Simulation summary

trigonal Ge₅Si₃ (space group P3m1, No. 156), +1% biaxial strain in the (0001) plane | PBE | volume per atom: 23 A^3/atom
trigonal ZrSnO₄ (space group P-3m1, No. 164), +1.5% biaxial strain in the (0001) plane, other dimensions held | HSE06@PBE | computed E_g^dir: 3.424 eV
corundum-type indium oxide | r2SCAN+D3(BJ) | lowest zone-centre optic mode frequency (negative when imaginary): 128.9 1/cm | orientationally averaged electronic relative permittivity ε_r,∞: 4.444 | isotropically averaged refractive index n(λ → ∞): 2.108; vs measured: In2O3 (Ia-3): electronic permittivity = 4.08 (single crystal); In2O3 (cubic, Tl2O3 type, Ia-3): refractive index = 2.08 (at 589.3 nm)
Sr2GaAl2Ge (space group Pmm2), +1.5% biaxial strain in the (100) plane | PBEsol | volume per atom: 26 A^3/atom
cubic K2TeCl6 (space group Fm-3m), at 4 GPa | PBEsol | m_e*: 0.40 m0
trigonal CrMnPSb (space group P3m1, No. 156) | PET-OMat-S (machine-learned potential) | formation energy from the elements: -0.1 eV per atom
rhombohedral Hf₃Zr₂C₂N₃ (space group R3m, No. 160), -0.8% biaxial strain in the (0001) plane | PBE | volume per atom: 12 A^3/atom
trigonal Co₂NiGe₆ (space group P-3m1, No. 164) | PBEsol (remark: doubtful) | density of states within about 0.2 eV of the Fermi energy: 0.281 states/eV per atom
Ga2AlN3 (space group Imm2) | PET-OMat-S (machine-learned potential) | lowest zone-centre optic mode frequency (negative when imaginary): 173.5 1/cm
tetragonal Mg₅S₄Te (space group I-4m2, No. 119) | PBEsol | volume per atom: 24 A^3/atom
fcc calcium (space group Fm-3m, No. 225), -2% uniaxial strain along [001] | r2SCAN | density of states within about 0.2 eV of the Fermi energy: 1.194 states/eV per atom | strain energy E_s: 0.352 meV/atom | stress along the uniaxial loading direction (positive for tension): -0.139 GPa
cubic Te (tellurium) (space group Pm-3m, No. 221) | PBEsol | a-axis lattice constant: 3.142 Å | D_calc: 6.830 g/cc | average nearest-neighbor distance: 3.142 Å; vs measured: Te (P3121): density = 6.232 g/cm³ (298 K)